Calculated properties

r2SCAN meta-GGA run on tetragonal Hf2TiNbN4 in I-4m2, #119, neutral V_Hf (site 1 of 2), 32-atom simulation cell finished: density of states within about 0.4 eV of the Fermi energy = 0.370 states/eV per atom
DFT-LDA run on tetragonal K2TiSnO6 in P4mm, #99, Pb_Sn, site fraction 1/4 finished: density of states within about 0.4 eV of the Fermi energy = 0.949 states/eV per atom, net magnetic moment of the simulation cell (spin only) = 0.098 μB, maximum spin magnetic moment on a single atom = 0.012 μB
BEEF-vdW run on CrNi5 in P-62m, Pd substituting for Ni (next to 3 Cr and 9 Ni), 1 in 30 finished: density of states within about 0.4 eV of the Fermi energy = 1.646 states/eV per atom, DOS spin polarization near EF = 20.48 %, net magnetic moment of the simulation cell (spin only) = 12.84 μB, maximum spin magnetic moment on a single atom = 1.700 μB
SOGGA run on tetragonal CuIn2 in I4_1/acd, #142 finished: density of states within about 0.4 eV of the Fermi energy = 0.306 states/eV per atom
DFT-LDA run on trigonal TiMo2Si2C5 in P3m1, #156, neutral V_C (site 1 of 5), 40-atom simulation cell finished: density of states within about 0.4 eV of the Fermi energy = 0.523 states/eV per atom
r2SCAN meta-GGA run on tetragonal CoAl2 in P4/mmm, #123 finished: density of states within about 0.4 eV of the Fermi energy = 0.395 states/eV per atom
r2SCAN meta-GGA run on tetragonal BaAu2Ga2 in I4/mmm, #139, neutral Ga_Au, 25-atom simulation cell finished: density of states within about 0.4 eV of the Fermi energy = 0.454 states/eV per atom
vdW-DF-C09 run on gamma-titanium aluminide, As_Al, 12.5% As substitution finished: density of states within about 0.4 eV of the Fermi energy = 0.779 states/eV per atom
HSE06 hybrid DFT run on tetragonal Ba2TaS2Se2 in I4/mmm, #139, neutral V_Se, 35-atom simulation cell finished: density of states within about 0.4 eV of the Fermi energy = 0.366 states/eV per atom
MS-B86bl run on rhombohedral MgYSc4Se8 in R3m, #160 finished: density of states within about 0.4 eV of the Fermi energy = 0.511 states/eV per atom
vdW-DF run on RhAg2In in P4/mmm, neutral Ag vacancy, 32-atom cell finished: density of states within about 0.4 eV of the Fermi energy = 0.298 states/eV per atom
DFT (PBEsol) run on tetragonal Ta3W2Ru in P4/mmm, #123, Fe_W, site fraction 1/8 finished: density of states within about 0.4 eV of the Fermi energy = 0.572 states/eV per atom, DOS spin polarization near EF = 4.15 %, net magnetic moment of the simulation cell (spin only) = 0.339 μB, maximum spin magnetic moment on a single atom = 0.545 μB
DFT (PBEsol) run on tetragonal ScZrTe in P4/nmm, #129 finished: density of states within about 0.4 eV of the Fermi energy = 0.714 states/eV per atom
DFT (PBEsol) run on tetragonal PtPdNi2 in P4mm, #99, Au_Ni (next to 8 Ni and 4 Pt), site fraction 1/16 finished: density of states within about 0.4 eV of the Fermi energy = 1.463 states/eV per atom, DOS spin polarization near EF = -43.60 %, net magnetic moment of the simulation cell (spin only) = 14.6 μB, maximum spin magnetic moment on a single atom = 0.813 μB
r2SCAN meta-GGA run on tetragonal Hf2Ni9Al in P4/mmm, #123, Fe_Ni (site 3 of 4), site fraction 1/36 finished: density of states within about 0.4 eV of the Fermi energy = 0.487 states/eV per atom, DOS spin polarization near EF = -27.23 %, net magnetic moment of the simulation cell (spin only) = 4.03 μB, maximum spin magnetic moment on a single atom = 2.556 μB
optB88-vdW run on TiAlN2 in I-42d, Ga substituting for Al, 1 in 8 finished: density of states within about 0.4 eV of the Fermi energy = 0.569 states/eV per atom